{"compound": "a-SiN:H ([H] = 20 at.%, cell composition Si44N62H26)", "system": "one triplet O2 molecule", "method": "PBE0-D3(BJ) on r2SCAN+rVV10 geometries", "remark": "not checked against measurements; the glass is a bond-switching model; the search can miss sites where the gas takes an electron or reacts", "solution energy at the lowest site (from the free gas, negative if bound, median over 5 cells) [eV]": 0.07}
{"compound": "amorphous SiO2 containing one OH for every six silicon atoms (simulated as Si36O75H6)", "system": "one CO2 molecule", "method": "rev-vdW-DF2 on r2SCAN+rVV10 geometries", "remark": "not checked against measurements; the glass is a bond-switching model", "solution energy at the lowest site (from the free gas, negative if bound, median over 5 cells) [eV]": -0.39}
{"compound": "amorphous SiCN:H dielectric whose H atomic fraction is 21% (represented by Si46N32C26H28)", "system": "one CO molecule", "method": "PBE0-D3(BJ) on r2SCAN+rVV10 geometries", "remark": "not checked against measurements; the glass is a bond-switching model; for the intact gas, which may also react with the glass; in some cells counted from a lower form of the glass", "solution energy at the lowest site (from the free gas, negative if bound, median over 5 cells) [eV]": -0.33}
{"compound": "phosphosilicate glass with one P to eight Si (modelled as Si32P4O74)", "system": "one He atom", "method": "rev-vdW-DF2 on r2SCAN+rVV10 geometries", "remark": "not checked against measurements; the glass is a bond-switching model", "solution energy at the lowest site (from the free gas, negative if bound, median over 5 cells) [eV]": -0.06}